non-crystalline Al2SiO5, reaction Al-O + NH3 → Al-NH2 + H-O of one molecule with one Al-O bond, state: pre-reaction complex, site: one bond selected for low TS energy, length: 1.7 Å, attacked Al neighbours: 4 O, leaving O neighbours: 2 Al, bond angle at leaving O: 126° by r²SCAN+rVV10 (remark: a learned potential made the glass; other bonds change too) → Bader charge on Al at the site of attack 2.48 e, Bader charge on the leaving O atom -1.61 e, q_Bader(N of the molecule) -1.43 e, net atomic charge of the transferred H from Bader analysis 0.48 e